| formula | system | method | remark | Al-F distance in the product between the atoms that were meant to bond [Å] |
|---|---|---|---|---|
| AlN(10-10) facet whose top Al atoms each carry one OH and whose top N atoms each carry one H | etch step *Al + *OH + HF(g) + H2O(g) → *Al-F + H2O(g) + H2O(g) (HF turning OH into H2O, with H2O as the proton's relay), 0.93 nm² slab model | r2SCAN+rVV10 | the surface is metastable, as it has a lower form | 3.38 |